Task: estimate the DFT-LDA result for ordered HgSi0.5Ge0.5Se in Pc (remark: doubtful: it includes the strain energy of another functional's geometry).
Answer: energy of mixing from HgGeSe and HgSiSe in the Pmn21 structure -2.325 meV/atom

Task: estimate the DFT-LDA result for Hg4Si3GeSe4 in Cm (remark: doubtful: it includes the strain energy of another functional's geometry).
Answer: energy of mixing from HgGeSe and HgSiSe in the Pmn21 structure 0.311 meV/atom